Simulation summary

formula & symmetry & functional & theoretical E$_{g}$ (direct) [eV] \\
\hline
KCr$_{3}$O$_{5}$ & C2/m & DFT-HSE06 & 4.19 \\